Computed values

[r2SCAN on r2SCAN+rVV10 geometries] As2Se3 in the amorphous state, one CO molecule (remark: not checked against measurements; a learned potential made the glass): solution energy at the lowest site (from the free gas, negative if bound, median over 5 cells) = 0.10 eV
[r2SCAN on HSE06 geometries] alpha-Al2O3 (R-3c), Tc on Al's site, charge +2, spin 1, about C1 symmetry, nucleus: O with 3 Al at 1.91 to 2.07 Å and 1 Tc at 1.99 Å, 1.99 Å from the atom with the most spin: quadrupole coupling eQVzz/h of ¹⁷O = 3.12 MHz, net spin on the atom (in its Voronoi cell) = 0.041 electrons
[rev-vdW-DF2 on r2SCAN+rVV10 geometries] InSe monolayer, free-standing, with one top-side Se point vacancy and one Re atom (remark: the same calculation in r2SCAN+rVV10 missed its lab check): binding energy (at its deepest site, against the free atom, positive if bound) = 5.57 eV, energy relative to the free atom (at the transition state for passing through) = -2.92 eV, energy relative to an adatom on the pristine sheet (at its deepest site) = -4.89 eV, energy relative to an adatom on the pristine sheet (at the transition state for passing through) = -2.24 eV
[ωB97M-V//r2SCAN+rVV10] ZrF4 (amorphous), reaction Zr* + F* + C2H6(g) → Zr(C2H5)* + HF(g) at a top Zr atom (originally bonded to 6 F), 1.39 nm² cell (remark: not checked against measurements; one site of one small amorphous model): reaction energy of the ligand's uptake = 2.34 eV
[PBEsol on HSE06 geometries] c-boron nitride, Ti-on-B substitution, charge 0, spin 1/2, about D2d symmetry, nucleus: Ti with 4 N at 1.85 Å, part of the defect and with the most spin (remark: not checked against measurements): quadrupole coupling eQVzz/h of ⁴⁷Ti = 37.6 MHz
[transition-state theory on PBEsol with r2SCAN+rVV10's prefactor] isolated Cr adatom on the clean p(2×2) buckled-dimer Si(100) surface (remark: the same calculation in r2SCAN+rVV10 missed its lab check on barriers; the adatom is metastable, as it's lower once it enters or rearranges the surface; probably depends on the cell's size): rate per path of hopping in the easiest direction (25 °C) = 99 s⁻¹, rate per path of hopping in the easiest direction (100 °C) = 13000 s⁻¹, rate per path of hopping in the easiest direction (250 °C) = 3.2e+06 s⁻¹, rate per path of hopping in the easiest direction (400 °C) = 6.9e+07 s⁻¹
[DFT-r2SCAN] MoSi2 (molybdenum disilicide) (No. 180), C40 structure, in shear on (0001) along [01-10], other stresses relaxed (remark: treated as a metal, though r2SCAN gives it a small gap): volume change (at 21% shear strain) = 1.7 %, volume change (at 22.3% shear strain) = 1.9 %, volume change (at 24.5% shear strain) = 2.3 %, volume change (at 28% shear strain) = 2.7 %
[LAK on r2SCAN geometries] amorphous oxide of In and Zn in the atomic ratio 1:2, O atom (bonded to 1 In and 3 Zn at 1.96 to 2.23 Å) (the lower in coupling of 2 such), defect-free, quenched sample 4 (remark: such values missed their lab check; a learned potential made the glass; the sign means little, as η is near 1): quadrupole coupling C_Q of ¹⁷O = 2.16 MHz
[DD-PBE0] amorphous InGaZnO4 containing an O_i defect, mean over sites (remark: a learned potential made the glass; not checked against measurements; it may sooner change its charge at most sites; a lower hop is often missed): lowest single-hop barrier (charge 0, the O-O bond passes to another pair of O) = 1.38 eV
[r2SCAN+rVV10] wurtzite Al0.67Sc0.33N(0001) capacitor with short-circuited Pd(110) electrodes, 8 cation planes thick, ordered alloy with zigzag chains of the rarer cation, fcc Pd strained to fit the film, abrupt single-domain model (remark: not checked against measurements): lower principal strain of the electrode to fit the film (positive if tensile) = -5.6 %, higher principal strain of the electrode to fit the film (positive if tensile) = 2.2 %
[HSE06 ΔSCF on r2SCAN geometries] 4H-silicon carbide (No. 186), Ti-on-Si substitution neighboring a C vacancy, 4H polytype, charge -2, on the C site with 4 Si at 1.88 to 1.90 Å and the Si site with 4 C at 1.88 to 1.89 Å, atom: Ti with 3 C at 2.12 to 2.19 Å and 3 Si at 2.59 to 2.64 Å, part of the defect (remark: such values missed their lab check, which had only other elements): core-level Ti 2p binding-energy shift (relative to Ti on Si's site at charge 0) = -1.91 eV
[HISS] monoclinic zirconia (No. 14), Pt-on-Zr substitution, net spin 2 μB at charge +2 and 1 μB at charge +1 (remark: the same atoms are lower as another defect; such values missed their lab check): relaxation energy (charge +2, from the geometry of charge +1) = 0.87 eV, Huang Rhys factor (charge +2, from the geometry of charge +1) = 17, effective phonon energy (charge +2, along the +2/+1 configuration coordinate) = 44 meV, relaxation energy (charge +1, from the geometry of charge +2) = 0.94 eV, Huang Rhys factor (charge +1, from the geometry of charge +2) = 19, effective phonon energy (charge +1, along the +2/+1 configuration coordinate) = 42 meV
[B2GP-PLYP-D3(BJ)//ωB97X-D3(BJ)] gaseous Mn(OH)(Me-amd)⁻, quintet, anion of: (N,N'-dimethylacetamidinato)(hydroxo)manganese: electronic energy of the septet relative to the quintet = 0.06 eV
[CCSD(T)//ωB97X-D3(BJ)] gas-phase dissociative ionization e⁻ + ScCl3(NCMe) → ScCl3 + MeCN⁺ + 2 e⁻, NCMe: acetonitrile (remark: not checked against measurements): thermochemical threshold energy at 0 K = 13.63 eV
[DFT-r2SCAN] GaAs (gallium arsenide), Ga-on-As antisite neighboring an interstitial H atom, charge -1 (remark: such values missed their lab check; one k-point can split like atoms by about 0.3 eV): initial-state As 3d binding-energy shift from the perfect crystal (mean over 2 atoms 3.6 Å from the defect's centre) = -0.19 eV, initial-state As 3d binding-energy shift from the perfect crystal (mean over 2 atoms 3.7 Å from the defect's centre) = -0.30 eV, initial-state As 3d binding-energy shift from the perfect crystal (one atom 3.9 Å from the defect's centre) = -0.07 eV, initial-state As 3d binding-energy shift from the perfect crystal (one atom 4.3 Å from the defect's centre) = -0.36 eV, initial-state As 3d binding-energy shift from the perfect crystal (mean over 2 atoms 4.5 Å from the defect's centre) = -0.32 eV
[DFT-r2SCAN] amorphous mixed oxide of indium, gallium and zinc in the atomic proportions 1:1:2, Zn atom (neighbours O at 1.94, 1.97 and 2.06 Å; H at 1.85 Å; nearest metal In at 2.97 Å; 1.85 Å from the defect) at an O vacancy holding one H (charge -1; as H on metal; the missing O was bonded to 2 In and 2 Zn; nearest metals Zn at 1.7 Å, Zn at 2.0 Å, In at 2.1 Å, In at 2.1 Å and In at 3.1 Å) (remark: not checked against measurements; a learned potential made the glass; it may ionize in a larger cell; metals trap two of the electrons, and in HSE06 such forms are almost never as stable as charge +1; without the cell's charged background, about 0.2 eV higher per unit of positive charge; with the core hole its sign may differ): initial-state Zn 1s binding-energy shift (relative to its element's mean in the defect-free film) = 0.91 eV, initial-state Zn 1s binding-energy shift (relative to the same atom without the defect) = 0.28 eV